Computed values

Crystal & Symmetry & Method & Result \\
\hline
Th6AsSe2S3 & C2/m & r²SCAN & ωp 4.33 eV; square root of the mean-square Fermi velocity 5.66 ×10⁵ m/s; product of resistivity and mean free path 15.9 ×10⁻¹⁶ Ω m²; ωp,min 3.89 eV; maximum Drude plasma frequency 4.55 eV; ρλ along the most favorable axis 14.4 ×10⁻¹⁶ Ω m² \\
WMo2 & P-3m1 & r²SCAN & ωp 7.85 eV; square root of the mean-square Fermi velocity 8.81 ×10⁵ m/s; product of resistivity and mean free path 7.36 ×10⁻¹⁶ Ω m²; ωp,min 7.76 eV; maximum Drude plasma frequency 8.02 eV; ρλ along the most favorable axis 7.01 ×10⁻¹⁶ Ω m² \\
Rh3Te2 & P21/m & r²SCAN & ωp 2.56 eV; square root of the mean-square Fermi velocity 3.70 ×10⁵ m/s; product of resistivity and mean free path 28.5 ×10⁻¹⁶ Ω m²; ωp,min 1.53 eV; maximum Drude plasma frequency 3.04 eV; ρλ along the most favorable axis 20.7 ×10⁻¹⁶ Ω m² \\
Cu5Ag3 & P4/mmm & r²SCAN & ωp 8.59 eV; square root of the mean-square Fermi velocity 11.7 ×10⁵ m/s; product of resistivity and mean free path 7.95 ×10⁻¹⁶ Ω m²; ωp,min 8.31 eV; maximum Drude plasma frequency 8.73 eV; ρλ along the most favorable axis 7.51 ×10⁻¹⁶ Ω m² \\
Sr5Al2Bi & I4/mcm & r²SCAN & ωp 1.62 eV; square root of the mean-square Fermi velocity 3.03 ×10⁵ m/s; product of resistivity and mean free path 64.4 ×10⁻¹⁶ Ω m²; ωp,min 1.43 eV; maximum Drude plasma frequency 1.70 eV; ρλ along the most favorable axis 57.3 ×10⁻¹⁶ Ω m² \\
NbPd14Sb & P4/mmm & r²SCAN & ωp 3.28 eV; square root of the mean-square Fermi velocity 2.75 ×10⁵ m/s; product of resistivity and mean free path 14.8 ×10⁻¹⁶ Ω m²; ωp,min 3.02 eV; maximum Drude plasma frequency 3.41 eV; ρλ along the most favorable axis 14.5 ×10⁻¹⁶ Ω m² \\
Sr6In2O & Fm-3m & r²SCAN & ωp 2.47 eV; square root of the mean-square Fermi velocity 3.36 ×10⁵ m/s; product of resistivity and mean free path 33.0 ×10⁻¹⁶ Ω m²; spin polarisation of the current -14 % \\
YMgRh & Pnma & r²SCAN & ωp 3.76 eV; square root of the mean-square Fermi velocity 4.74 ×10⁵ m/s; product of resistivity and mean free path 17.9 ×10⁻¹⁶ Ω m²; ωp,min 3.40 eV; maximum Drude plasma frequency 4.12 eV; ρλ along the most favorable axis 14.2 ×10⁻¹⁶ Ω m² \\
SrMgCu & P-62m & r²SCAN & ωp 3.88 eV; square root of the mean-square Fermi velocity 4.64 ×10⁵ m/s; product of resistivity and mean free path 17.0 ×10⁻¹⁶ Ω m²; ωp,min 3.54 eV; maximum Drude plasma frequency 4.47 eV; ρλ along the most favorable axis 14.1 ×10⁻¹⁶ Ω m² \\
EuNi2Si2N & I4/mmm & r²SCAN & ωp 3.39 eV; square root of the mean-square Fermi velocity 4.13 ×10⁵ m/s; product of resistivity and mean free path 18.4 ×10⁻¹⁶ Ω m²; ωp,min 2.38 eV; maximum Drude plasma frequency 3.80 eV; ρλ along the most favorable axis 15.1 ×10⁻¹⁶ Ω m² \\
Mn2Pd5Au5 & C2/m & r²SCAN & ωp 5.28 eV; square root of the mean-square Fermi velocity 7.66 ×10⁵ m/s; product of resistivity and mean free path 14.5 ×10⁻¹⁶ Ω m²; ωp,min 5.19 eV; maximum Drude plasma frequency 5.42 eV; ρλ along the most favorable axis 14.1 ×10⁻¹⁶ Ω m² \\
Sr2Au3InAl4 & P-4m2 & r²SCAN & ωp 5.06 eV; square root of the mean-square Fermi velocity 7.20 ×10⁵ m/s; product of resistivity and mean free path 14.3 ×10⁻¹⁶ Ω m²; ωp,min 3.49 eV; maximum Drude plasma frequency 5.68 eV; ρλ along the most favorable axis 11.3 ×10⁻¹⁶ Ω m² \\
TaPd5As & P4/mmm & r²SCAN & ωp 2.71 eV; square root of the mean-square Fermi velocity 2.87 ×10⁵ m/s; product of resistivity and mean free path 21.0 ×10⁻¹⁶ Ω m²; ωp,min 2.65 eV; maximum Drude plasma frequency 2.83 eV; ρλ along the most favorable axis 20.8 ×10⁻¹⁶ Ω m² \\
CuMnSn2Te5 & Cmc21 & r2SCAN+rVV10 & ωp 2.32 eV; square root of the mean-square Fermi velocity 3.43 ×10⁵ m/s; product of resistivity and mean free path 33.5 ×10⁻¹⁶ Ω m²; ωp,min 1.81 eV; maximum Drude plasma frequency 3.00 eV; ρλ along the most favorable axis 20.1 ×10⁻¹⁶ Ω m² \\
LiPd7 & Fm-3m & r²SCAN & ωp 5.57 eV; square root of the mean-square Fermi velocity 3.91 ×10⁵ m/s; product of resistivity and mean free path 7.44 ×10⁻¹⁶ Ω m²; spin polarisation of the current -11 % \\
Ni7AlGe2 & I4/mmm & r²SCAN & ωp 3.49 eV; square root of the mean-square Fermi velocity 3.62 ×10⁵ m/s; product of resistivity and mean free path 15.7 ×10⁻¹⁶ Ω m²; ωp,min 3.30 eV; maximum Drude plasma frequency 3.84 eV; ρλ along the most favorable axis 12.0 ×10⁻¹⁶ Ω m² \\